Calculated properties

| Formula | Case | Functional | Remark | Result |
|---|---|---|---|---|
| HF-assisted H$_{2}$O$_{2}$ oxidation of the Si–H bond in SiH$_{2}$(SiH$_{3}$)-H in water (Si cluster model) | 3 additional explicit waters, 1 M preassociated etchant, alternative (not the lowest) path, one-step oxidation | PBE0-D3(BJ)/SMD//B3LYP-D4 | this method missed its lab check | effective activation Gibbs energy at 25 °C (maximum rise above the lowest preceding minimum, reactants included) 127.3 kJ/mol |
| the aqueous cleavage of the Si-Br bond of Si(SiH3)3-Br (a cluster model of silicon after a halogen's etch) by acid hydrolysis with H3O⁺ | no further explicit waters, etchant at 1 mol/L, direct path with no adduct | ωB97M-V/C-PCM//B3LYP-D4 | this method missed its lab check; with so few waters the barrier may be far off | effective activation Gibbs energy at 25 °C (maximum rise above the lowest preceding minimum, reactants included) 187.9 kJ/mol; common logarithm of the transition-state theory (TST) rate per bond per second in 1 molar etchant at 25 °C -20.1 |
| aqueous-phase scission of the silicon–oxygen bond in Si(OH)$_{3}$-OSiH$_{3}$ (a molecular model for SiO$_{2}$) by H$_{3}$PO$_{4}$ | associative attack at 1 molar etchant, with 6 more water molecules included explicitly | ωB97M-V/C-PCM//B3LYP-D4 | this method missed its lab check | effective activation Gibbs energy at 25 °C (maximum rise above the lowest preceding minimum, reactants included) 72.8 kJ/mol; common logarithm of the transition-state theory (TST) rate per bond per second in 1 molar etchant at 25 °C 0.0 |
| aqueous-phase scission of the aluminum–nitrogen bond in Al(OH)$_{2}$(H$_{2}$O)-NH$_{2}$ (a molecular model for AlN) by the OH⁻ ion | reactants plus 3 explicit H2O, etchant conc. 1 M, hydrolysis route | DLPNO-CCSD(T)/CBS//B3LYP-D4 plus ωB97M-V/SMD solvation | this method missed its lab check; the metal has fewer neighbors than in many solids, so may react far more easily than its film; the metal may hold too few waters; ωB97M-V's barriers on metals are below measured ones | effective activation Gibbs energy at 25 °C (maximum rise above the lowest preceding minimum, reactants included) 1.6 kJ/mol; common logarithm of the transition-state theory (TST) rate per bond per second in 1 molar etchant at 25 °C 12.5 |
| the aqueous oxidation of the Si-C bond of Si(OH)F2-CH3 (a cluster model of a low-k organosilicate) by H2SO5 | 3 further explicit waters, etchant at 1 mol/L, its parts already together, multistep oxidation | r2SCAN-D4/SMD//B3LYP-D4 | this method missed its lab check; B3LYP-D4 and ωB97M-V disagree, so the saddle may be misplaced | effective activation Gibbs energy at 25 °C (maximum rise above the lowest preceding minimum, reactants included) 80.2 kJ/mol; log10 of the Eyring rate constant per bond (s⁻¹) at 25 °C and 1 M preassociated etchant -1.3 |
| HF$_{2}$⁻-induced Si–C bond scission in Si(OH)$_{3}$–CH$_{3}$ (low-k OSG cluster model) in aqueous solution | extra explicit waters: 4, etchant: 1 M, mechanism: direct (no adduct), path: alternative to the lowest found | ωB97M-V/SMD//B3LYP-D4 | this method missed its lab check | effective activation Gibbs energy at 25 °C (maximum rise above the lowest preceding minimum, reactants included) 159.2 kJ/mol |
| Si(CH$_{3}$)$_{3}$–OH + H$_{3}$O⁺(aq) (Si–O acid hydrolysis, low-k OSG cluster model) | with 3 extra water molecules treated explicitly, 1 mol L⁻¹ etchant, direct pathway involving no adduct | ωB97M-V/C-PCM//B3LYP-D4 | this method missed its lab check; a lower path may exist; probably too high, as the hydronium must stay beside the bond | effective activation Gibbs energy at 25 °C (maximum rise above the lowest preceding minimum, reactants included) 68.6 kJ/mol; common logarithm of the transition-state theory (TST) rate per bond per second in 1 molar etchant at 25 °C 0.8 |
| the aqueous cleavage of the Si-N bond of Si(NH2)F2-N(SiH3)2 (a cluster model of silicon nitride) by H3PO4 with H3O⁺ | 3 further explicit waters, etchant at 1 mol/L, its parts already together, an alternative to the lowest path found, associative path | r2SCAN-D4/SMD//B3LYP-D4 | this method missed its lab check; rough, as a constrained structure stands in for a saddle; ωB97M-V's Si-N barriers are far below those from measured etch rates | effective activation Gibbs energy at 25 °C (maximum rise above the lowest preceding minimum, reactants included) 33.5 kJ/mol |
| the aqueous cleavage of the Ge-O bond of Ge(GeH3)3-OGeH3 (a cluster model of germanium's native oxide) by F⁻ | 3 further explicit waters, etchant at 1 mol/L, associative path | LC-ωPBE-D3(BJ)/SMD//B3LYP-D4 | this method missed its lab check; rough, as its top isn't a saddle | effective activation Gibbs energy at 25 °C (maximum rise above the lowest preceding minimum, reactants included) 90.0 kJ/mol; common logarithm of the transition-state theory (TST) rate per bond per second in 1 molar etchant at 25 °C -3.0 |
| the aqueous cleavage of the Ti-N bond of Ti(OOH)(OH)2-NHTi(OH)3 (a cluster model of titanium nitride in peroxide) by OH⁻ | 3 further explicit waters, etchant at 1 mol/L, hydrolysis | ωB97M-V/C-PCM//B3LYP-D4 | this method missed its lab check; the metal has fewer neighbors than in many solids, so may react far more easily than its film; the metal may hold too few waters; ωB97M-V's barriers on metals are below measured ones; forms with a further bridge, which can be much lower, were left out | effective activation Gibbs energy at 25 °C (maximum rise above the lowest preceding minimum, reactants included) 15.1 kJ/mol; common logarithm of the transition-state theory (TST) rate per bond per second in 1 molar etchant at 25 °C 10.2 |
| hydrolytic cleavage of the tin–oxygen bond of the SnO$_{2}$ model compound SnF$_{3}$-OSn(OH)$_{3}$ by H2O in an aqueous medium | microsolvated by 3 additional waters, hydrolysis in pure water | PBE0-D3(BJ)/SMD//B3LYP-D4 | this method missed its lab check; the metal has fewer neighbors than in many solids, so may react far more easily than its film; the metal may hold too few waters; ωB97M-V's barriers on metals are below measured ones; forms with a further bridge, which can be much lower, were left out | effective activation Gibbs energy at 25 °C (maximum rise above the lowest preceding minimum, reactants included) 63.1 kJ/mol; per-bond log10 TST rate (rate in s⁻¹) in water alone at T = 25 °C 1.7 |
| Si-Si bond rupture of Si(OH)F-Si under attack by OH⁻ (with N(CH$_{3}$)$_{4}$⁺) in aqueous solution, on an edge of a ten-atom cage of silicon with H caps, as on a (100) face (cluster model) | 1 M pre-complexed etchant, +3 explicit H2O, associative route | ωB97M-V/C-PCM//B3LYP-D4 | this method missed its lab check | effective activation Gibbs energy at 25 °C (maximum rise above the lowest preceding minimum, reactants included) 51.1 kJ/mol; log10 of the Eyring rate constant per bond (s⁻¹) at 25 °C and 1 M preassociated etchant 3.8 |